First-principles data

formula & symmetry & theory & electronic DOS in a window of about ±0.2 eV centered on the Fermi energy [states/eV per atom] \\
\hline
YNi$_{2}$Al$_{3}$ intermetallic & P6/mmm & TPSS & 0.518 \\